{"formula": "Ni2CuZn", "sg": "P4/mmm", "xc": "DFT (r2SCAN)", "interband ε2 (0.5 eV)": 43, "interband ε2 (0.75 eV)": 33, "interband ε2 (1 eV)": 28, "interband ε2 (1.25 eV)": 24, "interband ε2 (1.5 eV)": 24, "interband ε2 (2 eV)": 18}
{"formula": "Sr2GaGe", "sg": "P2_1/m, #11", "xc": "DFT (r2SCAN)", "interband ε2 (3 eV)": 11, "interband ε2 (5 eV)": 5.8}